Computed values

Calculations on the gas-phase protolysis IrCp(CO)2 + HCOOH → Ir(HCOO)(CO)2 + CpH with ωB97X-D3(BJ) yield a ΔS$_r$(T = 298 K, P = 1 bar) of -4.4 J/(mol K) and a vibrational zero-point term in Δ$_r$H of -1.9 kJ mol⁻¹. With ωB97X-D3(BJ), we obtain for the gas-phase reaction Hf(CH3)2Cp2 + SiH3OH → Hf(OSiH3)(CH3)2Cp + CpH (second reactant: a molecular model of a lone silanol, in its smallest model; surface modeled: silica) a ΔS$_r$(T = 298 K, P = 1 bar) of 46.5 J/(mol K) and a vibrational zero-point term in Δ$_r$H of -7.2 kJ mol⁻¹.